Calculated properties

Task: estimate the DFT-r2SCAN result for U3Ni3Sn4 [I-43d].
Answer: reflectance (450 nm) 44 %, reflectance (550 nm) 46 %, reflectance (633 nm) 50 % and reflectance (650 nm) 50 %